r²SCAN predicts that NiHf₃S₆ (R3̄) has a volume of 19.3 Å³/atom.

r2SCAN+rVV10 predicts that KH₂SCl (Pmma) has a volume of 22.5 Å³/atom.

r²SCAN predicts that Pt₇SnSi₂ (I4/mmm) has a volume of 15.8 Å³/atom.

r²SCAN gives Y₄IrGa₁₂ (Im3̄m) a volume of 18.4 Å³/atom.

r²SCAN predicts that MoCrRhIr (Pmmm) has a volume of 14.1 Å³/atom.

r2SCAN+rVV10 predicts that PbCPH₆Cl₃ (Pm) has a volume of 15.9 Å³/atom.

r2SCAN+rVV10 predicts that IrTeI (P21/m) has a volume of 27.9 Å³/atom.

r²SCAN predicts that LaNi4Ge2 (R-3m) has a volume of 15.4 Å³/atom.